Simulation summary

1. SrHfS<sub>3</sub> (space group R3c, #161): DFT (r2SCAN) average Bader charge of Sr 1.59 e, average Bader charge of Hf 2.27 e, average Bader charge of S -1.29 e
2. ZnC<sub>6</sub>H<sub>2</sub>O<sub>4</sub>N<sub>2</sub>·2H<sub>2</sub>O (space group P-1, #2): r2SCAN+rVV10 average Bader charge of Zn 1.40 e, average Bader charge of C 0.97 e, average Bader charge of O -1.26 e, average Bader charge of N -1.31 e, average Bader charge of H 0.49 e
3. TiV<sub>2</sub>C (space group Cmcm, #63): DFT (r2SCAN) average Bader charge of Ti 1.15 e, average Bader charge of V 0.36 e, average Bader charge of C -1.88 e
4. Hf<sub>2</sub>Zr<sub>2</sub>C<sub>3</sub> (space group C2/m, #12): DFT (r2SCAN) average Bader charge of Hf 1.73 e, average Bader charge of Zr 1.54 e, average Bader charge of C -2.19 e
5. CaZnAs (space group C2/m): DFT (r2SCAN) average Bader charge of Ca 1.42 e, average Bader charge of Zn 0.07 e, average Bader charge of As -1.48 e
6. ZrNb2Sb (space group Cmcm): DFT (r2SCAN) average Bader charge of Zr 1.22 e, average Bader charge of Nb 0.19 e, average Bader charge of Sb -1.59 e
7. Ni<sub>7</sub>GaSb<sub>2</sub>As<sub>2</sub> (space group I4/mmm, #139): DFT (r2SCAN) average Bader charge of Ni -0.09 e, average Bader charge of Ga 0.43 e, average Bader charge of Sb 0.26 e, average Bader charge of As -0.15 e
8. CaNi2P4 (space group I4/mmm): DFT (r2SCAN) average Bader charge of Ca 1.48 e, average Bader charge of Ni 0.03 e, average Bader charge of P -0.38 e
9. C<sub>6</sub>H<sub>16</sub>O<sub>4</sub>SSn (space group P-1, #2): r2SCAN+rVV10 average Bader charge of Sn 2.10 e, average Bader charge of H 0.04 e, average Bader charge of C -0.09 e, average Bader charge of O -1.38 e, average Bader charge of S 3.32 e
10. YGaSnBr<sub>6</sub> (space group P4<sub>2</sub>nm, #102): r2SCAN+rVV10 average Bader charge of Y 2.08 e, average Bader charge of Ga 0.70 e, average Bader charge of Sn 1.24 e, average Bader charge of Br -0.67 e
11. Sc3Pd5Zn (space group P63/mcm): DFT (r2SCAN) average Bader charge of Sc 1.65 e, average Bader charge of Pd -1.01 e, average Bader charge of Zn 0.10 e
12. Pt<sub>9</sub>Cu<sub>2</sub>Zn (space group P4/mmm, #123): DFT (r2SCAN) average Bader charge of Pt -0.21 e, average Bader charge of Cu 0.51 e, average Bader charge of Zn 0.83 e